Simulation summary

Q: What does r2SCAN+rVV10 give for SiMe2(NMe2)2 adsorbed on a free monolayer of MoS2 (coverage 0.72 × 10¹⁴ cm⁻², molecular state)?
A: The shortest nonbonded distance from adsorbate H to surface S is 2.77 Å and the largest change in Si-N bond length on adsorption is 0.027 Å.